Simulation summary

According to r2SCAN, BaCo2Sn2 (space group C2/c, monoclinic) has a net magnetic moment μ of 0.00 μB per atom.
According to r2SCAN, KCuScF6 (space group C2, monoclinic) has a net magnetic moment μ of 0.11 μB per atom.
At the r2SCAN level, Ba12Ag6N (space group R-3, rhombohedral) shows a net magnetic moment μ of 0.04 μB per atom.
According to r²SCAN+U, Mn2SnF6 (space group C2/m, monoclinic) has a net magnetic moment μ of 0.00 μB per atom.
At the r²SCAN+U level, Cu6AmO8Cl (space group Fm-3m, cubic) shows a net magnetic moment μ of 0.25 μB per atom.
At the r²SCAN+U level, Ce2SeF4 (space group R-3m, rhombohedral) shows a net magnetic moment μ of 0.00 μB per atom.
At the r²SCAN+U level, Li3Fe2RhO6 (space group C2/m, monoclinic) shows a net magnetic moment μ of 0.00 μB per atom.
According to r²SCAN+U+rVV10, CrSiF6·4H2O (space group P21/c) has a net magnetic moment μ of 0.20 μB per atom.
According to r2SCAN, Mg2InTi3S8 (space group R-3m, rhombohedral) has a net magnetic moment μ of 0.00 μB per atom.
At the r²SCAN+rVV10 level, K3Y3NpSe8 (space group R-3m) shows a net magnetic moment μ of 0.00 μB per atom.
At the r2SCAN level, CuMnSnS4 (space group Imma, orthorhombic) shows a net magnetic moment μ of 0.57 μB per atom.
According to r²SCAN+rVV10, Pb2NpCl8 (space group C2/m) has a net magnetic moment μ of 0.27 μB per atom.
According to r2SCAN, Sr8MgIn2 (space group Immm, orthorhombic) has a net magnetic moment μ of 0.06 μB per atom.
According to r2SCAN, CuMg2WO6 (space group P1, triclinic) has a net magnetic moment μ of 0.00 μB per atom.
According to r2SCAN, W2Co9Ni (space group P4/mmm, tetragonal) has a net magnetic moment μ of 0.00 μB per atom.
According to r2SCAN, Tl2Cu2MnS4 (space group C2/m, monoclinic) has a net magnetic moment μ of 0.40 μB per atom.
At the r²SCAN+U level, Cs2ZnNiF6 (space group R-3m, rhombohedral) shows a net magnetic moment μ of 0.00 μB per atom.
At the r2SCAN level, VCr2Rh9 (space group P4/mmm) shows a net magnetic moment μ of 0.00 μB per atom.
At the r²SCAN+U level, FrCoO2 (space group Cmcm, orthorhombic) shows a net magnetic moment μ of 0.00 μB per atom.
According to r2SCAN, Sr2CaRuO6 (space group I4/m) has a net magnetic moment μ of 0.00 μB per atom.
According to r2SCAN, Ba5InAl5 (space group P-6m2, hexagonal) has a net magnetic moment μ of 0.08 μB per atom.
According to r2SCAN, PaCo2Ni (space group P4/mmm, tetragonal) has a net magnetic moment μ of 0.16 μB per atom.
According to r2SCAN, TaCoNi4 (space group P6/mmm, hexagonal) has a net magnetic moment μ of 0.20 μB per atom.
At the r2SCAN level, YW2Fe10 (space group Immm, orthorhombic) shows a net magnetic moment μ of 1.79 μB per atom.
At the r2SCAN level, Ag4InF8 (space group R-3m) shows a net magnetic moment μ of 0.08 μB per atom.
At the r²SCAN+rVV10 level, C30H18CuN2O8Re2S10 (space group P-1, triclinic) shows a net magnetic moment μ of 0.01 μB per atom.
At the r²SCAN+U+rVV10 level, NaMnBr2Cl (space group Cmcm) shows a net magnetic moment μ of 0.00 μB per atom.
According to r2SCAN, ScCoNiIn (space group F-43m, cubic) has a net magnetic moment μ of 0.00 μB per atom.
At the r²SCAN+rVV10 level, Cs4Ce3YSe8 (space group R-3m, rhombohedral) shows a net magnetic moment μ of 0.06 μB per atom.
According to r²SCAN+rVV10, Tl3PaPu2Se6 (space group C2/m, monoclinic) has a net magnetic moment μ of 1.00 μB per atom.
At the r2SCAN level, VMn3P4 (space group Pm, monoclinic) shows a net magnetic moment μ of 0.00 μB per atom.
According to r²SCAN+U, Ce2PaO4Se (space group P4/mmm, tetragonal) has a net magnetic moment μ of 0.38 μB per atom.